## Mo₅Pt (Cmmm, orthorhombic)
PBEsol results
average volume per atom: 15 A^3/atom

## VNbP₂ (Pmc2₁, orthorhombic), keeping the VWP₂ lattice
PBEsol results
density of states N(E) averaged over approximately EF ± 0.2 eV: 0.394 states/eV per atom

## 211 MAX phase V₂AlC, -1% (112̄0) biaxial strain
HSE06 results
calculated energy gap: 0.0 eV
experiment: unstrained V2AlC (MAX phase, P63/mmc): band gap 0 eV (a metal, no gap)

## MgCd2ZnS3O (Pm)
PBEsol results
average volume per atom: 20 A^3/atom

## Sc4Sb2AsTe (Cmmm)
r2SCAN results
bulk modulus K: 74 GPa

## ScBiS₃ (R3c, rhombohedral), uniaxial strain ∥ [11̄00]: +0.8%
GLLB-SC results
calculated energy gap: 3.1 eV

## Na₂Ga₂OSe₃ (C2, monoclinic), uniaxial strain ∥ [010]: +1%
HSE06 results
calculated smallest valence-to-conduction band gap at the same k-point: 3.001 eV

## TaRhGe (F-43m)
r2SCAN results
heat of formation: -0.6 eV atom⁻¹

## ordered Ga₀.₆Al₀.₄P₀.₄Sb₀.₆ (R3m, rhombohedral), +0.5% (0001) biaxial strain
HSE06 results
average volume per atom: 26 A^3/atom

## La₃Al (Pm3̄m, cubic)
PET-MAD-S 1.6 (machine-learned potential) results
average volume per atom: 31 A^3/atom

## SrCu₂SiS₃Se (P1, triclinic)
r2SCAN results
lowest ω_opt(Γ) (< 0 if imaginary): 45.47 cm^-1
ε∞ (isotropic average): 5.981
n_avg (long-wavelength limit, mean over directions): 2.446

## TiMo₃CN₃ (P3m1, trigonal)
SevenNet-l3i5 (machine-learned potential) results
c44: 74.75 GPa
Poisson's ratio (Voigt–Reuss–Hill average): 0.340
aggregate compressional wave velocity VP: 7.514 km s⁻¹
transverse wave speed cT in a polycrystalline solid: 3.696 km s⁻¹
Debye characteristic temperature from elastic data: 568.9 K